{"formula": "rubidium ozonide(010)", "sg": "P21/c", "case": "8.5 Å slab", "xc": "PBEsol", "E_surf [J/m2]": 0.13}
{"formula": "Ruddlesden-Popper Sr3Mn2O7", "xc": "r²SCAN+rVV10", "remark": "not the ground state", "calculated ε(lowest unoccupied) − ε(highest occupied) [eV]": 0.127}
{"formula": "HfZr4C5", "sg": "C2/m", "case": "neutral O_i, 30 atoms per supercell, pure elements as reference", "xc": "r2SCAN", "E_form [eV]": 0.48}
{"formula": "BaNiO3", "sg": "P63mc", "case": "Sc substituting for Ba, 1 in 6", "xc": "PBEsol", "total spin moment per cell [Bohr magnetons]": 1, "maximum spin magnetic moment on a single atom [Bohr magnetons]": 0.221}
{"formula": "chalcopyrite ZnGeAs2", "sg": "I-42d", "case": "Se substituting for Zn, 1 in 16", "xc": "PET-OMat-S (machine-learned potential)", "substitutional energy [eV]": 2.26}
{"formula": "LaFeSi2", "sg": "P21/m", "case": "neutral B interstitial, 32-atom cell, from the pure elements", "xc": "HSE06", "remark": "doubtful: it includes the strain energy of another functional's geometry", "E_form [eV]": 1.62}
{"formula": "YNi3Zn2", "sg": "Cmmm", "case": "neutral V_Ni (12-fold site), 36 atoms per supercell", "xc": "HSEsol", "density of states N(E) averaged over approximately E_F ± 0.4 eV [states/eV per atom]": 0.448}
{"formula": "LaIrNi2", "sg": "R3m", "case": "Ag_Ir, 1 in every 8 substituted", "xc": "HSE12s", "density of states N(E) averaged over approximately E_F ± 0.4 eV [states/eV per atom]": 0.468}
{"formula": "Ir4BiAs3S4", "sg": "R3", "xc": "PBEsol", "volume per atom [Å3/atom]": 16.9}
{"formula": "Au2Cu3Zn3", "sg": "Pmmm", "case": "Cd_Cu (next to 4 Au, 4 Cu and 4 Zn), 1 in every 12 substituted", "xc": "r2SCAN", "length of lattice vector a [Å]": 3.823, "lattice constant b [Å]": 3.890, "c lattice constant [Å]": 7.591, "average nearest-neighbor distance at the 12-coordinate dopant site [Å]": 2.789, "ΔV/V (per-atom volumes) [%]": 2.096}
{"formula": "MgHg2S3(010)", "sg": "Imm2", "case": "6.1 Å slab", "xc": "HSE06", "E_surf [J/m2]": 0.26}
{"formula": "Co2AgCu4", "sg": "R3m", "xc": "PET-OMat-S (machine-learned potential)", "second-order elastic constant C44 [GPa]": 37.52, "ν_VRH": 0.348}
{"formula": "Mg2CdZn5O8", "sg": "R3m", "case": "neutral Mg-on-Zn antisite (site 2 of 5), 48-atom cell, from the pure elements", "xc": "HSE06", "E_form [eV]": -2.30}
{"formula": "HfTiAl2", "sg": "P4/mmm", "case": "neutral Ti_Hf, 32 atoms per supercell", "xc": "HISS", "density of states N(E) averaged over approximately E_F ± 0.4 eV [states/eV per atom]": 0.449}
{"formula": "Hf5Te4", "sg": "I4/m", "case": "La_Hf (13-fold site), 20% La substitution", "xc": "PBEsol", "density of states N(E) averaged over approximately E_F ± 0.4 eV [states/eV per atom]": 0.753}
{"formula": "GaAl7P3As5", "sg": "Pm", "case": "neutral V_As (site 4 of 5), 32 atoms per supercell", "xc": "LDA", "remark": "doubtful: the moment doesn't fit the electron count, so bands are partly filled on this k-mesh", "calculated widest gap in the density of states around E_F [eV]": 0.730, "calculated ε(lowest unoccupied) − ε(highest occupied) [eV]": 0.000}